Computed values

| formula | system | theory | remark | result |
|---|---|---|---|---|
| β-Si3N4(0001) with 6.0 NH2/nm² and 6.0 NH/nm² | band of the O-C stretch of CH3 bonded to O (2 modes per cell) at the reacting site after the step N-H* + SiPh(OMe)3 → N-SiPh(OMe)2* + MeOH, cell area 1.5 nm² | rev-vdW-DF2 | not checked against measurements; the product may have lower forms | IIR per cell (E ⊥ surface) 63 km/mol |
| a-SiO2 (4.1 OH/nm²) | band of the Hf-N stretch of N bonded to two C and Hf (mixed with the N-C stretch of CH3 bonded to N; the lower in wavenumber of 2 such; one mode per cell) at the reacting site before the step O-H* + (O)2Hf(NEtMe)2* → (O)3Hf(NEtMe)* + HNEtMe (earlier: Hf(NEtMe)4 binds at O-H and loses NEtMe as HNEtMe, then the grafted group loses NEtMe as HNEtMe to another O-H), cell area 1.5 nm² | DFT (PBEsol) | not checked against measurements; one small patch, and a learned potential made the glass | IIR per cell (E ⊥ surface) 9.5 km/mol |
| hydroxylated (0001) face of La2O3 in the hexagonal phase with an areal density of 10.0 OH per nm² | band of the antisymmetric La-O stretch of O bonded to Hf and three La (one mode per cell) at the reacting site after the step O-HfCl3* + H2O → O-HfCl2(OH)* + HCl (earlier: HfCl4 binds at O-H and loses Cl as HCl), cell area 1.2 nm² | DFT (PBEsol) | not checked against measurements; one of several forms of this termination; the product may have lower forms; less sure, as it couples to atoms that were held; rough, from few k-points | total in-plane IR intensity per cell (both components added) 130 km/mol |
| bare Mo(110) surface | band of the antisymmetric deformation of CH3 bonded to N (the lower in wavenumber of 2 such; 2 modes per cell) at the reacting site after the step SiMe3(NMe2) → SiMe3* + NMe2*, cell area 1.1 nm² | rev-vdW-DF2 | not checked against measurements; the product may have lower forms | IIR per cell (E ⊥ surface) 0.0 km/mol |
| otherwise hydrogen-terminated Ge(110) surface | band of the wag of H bonded to B and Ge (mixed with the rock of BH2 bonded to two Ge; twist of BH2 bonded to two Ge; one mode per cell) at the reacting site after the step B2H6(g) → BH3* + BH3(g) (at two bonded surface atoms (bare Ge and bare Ge)), cell area 1.4 nm² | r2SCAN+rVV10 | not checked against measurements; the product may have lower forms | IIR per cell (E ⊥ surface) 0.0 km/mol |
| a-InGaZnO4 (6.9 OH/nm²) | band of the bend of OH bonded to Ga and In (the higher in wavenumber of 2 such; one mode per cell) at the reacting site after the step O-H* + HfCl4 → O-HfCl3* + HCl, cell area 1.2 nm² | DFT (PBEsol) | not checked against measurements; one small patch, and a learned potential made the glass; the product may have lower forms; rough, from few k-points | total in-plane IR intensity per cell (both components added) 100 km/mol |
| aminated monoclinic HfO2(001), with 3.8 bridging NH2 and 3.8 bridging OH per nm² | band of the symmetric Si-C stretch of CH3 bonded to Si (one mode per cell) at the reacting site after the step N-H* + SiMe3(NMe2) → N-SiMe3* + HNMe2, 1.1 nm² cell | DFT (PBEsol) | not checked against measurements; the product may have lower forms | IIR per cell (E ⊥ surface) 0.0 km/mol |
| AlN(10-10) with all Al on-top sites singly occupied by NH2 and all N on-top sites by H | band of the N-H stretch of hydrogen-bonded NH2 bonded to Al (one mode per cell) at the reacting site before the step N-H* + N-Hf(NH2)3* → (N)2Hf(NH2)2* + NH3 (earlier: HfCl4 binds at N-H and loses Cl as HCl, then NH3 replaces the grafted group's Cl with NH2, releasing HCl (three times)), cell area 0.9 nm² | DFT (PBEsol) | not checked against measurements; another conformer than in r2SCAN+rVV10 | IIR per cell (E ⊥ surface) 12 km/mol |
| bare Ru(0001) surface | band of the antisymmetric C-H stretch of CH3 bonded to N (2 modes per cell) at the reacting site after the step SiMe3* → SiMe2* + Me* (earlier: SiMe3(NMe2) dissociates at its bond to NMe2), cell area 1.0 nm² | r2SCAN+rVV10 | not checked against measurements; the product may have lower forms | IIR per cell (E ⊥ surface) 4.9 km/mol |
| Si(100)-(2×1):H with one H bonded to each Si of every dimer | band of the C-H stretch of CH bonded to two C (2 modes per cell) at the reacting site after the step Si-H* + Ir(acac)3 → Si-Ir(acac)2* + Hacac, cell area 1.2 nm² | rev-vdW-DF2 | not checked against measurements; the product may have lower forms | IIR per cell (E ⊥ surface) 2.7 km/mol |
| bare Rh(111) surface | band of the C-O stretch of CO bonded to Ni and Rh (2 modes per cell) at the reacting site after the step Ni(CO)4 → Ni(CO)3* + CO*, cell area 1.0 nm² | rev-vdW-DF2 | not checked against measurements; the product may have lower forms | IIR per cell (E ⊥ surface) 86 km/mol |
| Ir(111) covered by a quarter monolayer of fcc-hollow O in a (2×2) structure | band of the skeletal bend at C bonded to three C and Pt (mixed with the Pt-C stretch of CH bonded to two C, Ir and Pt; the lower in wavenumber of 2 such; one mode per cell) at the reacting site after the step Pt(MeCp)Me3 → C9H15Pt* + H* (Pt(MeCp)Me3 dissociates at a C-H bond of the ring's methyl), cell area 1.0 nm² | DFT (PBEsol) | not checked against measurements; the product may have lower forms | IIR per cell (E ⊥ surface) 7.1 km/mol |
| hydroxylated (0001) surface of α-Al2O3 at a bridging OH coverage of 15.3 nm⁻² | band of the antisymmetric Al-C stretch of CH3 bonded to Al (mixed with the rock of CH3 bonded to Al; the higher in wavenumber of 2 such; 2 modes per cell) at the reacting site after the step O-SiMe3* + Al2Me6 → O-Al2Me5* + SiMe4 (earlier: SiMe3(NMe2) binds at O-H and loses NMe2 as HNMe2), cell area 1.4 nm² | rev-vdW-DF2 | not checked against measurements; the product may have lower forms | IIR per cell (E ⊥ surface) 3.6 km/mol |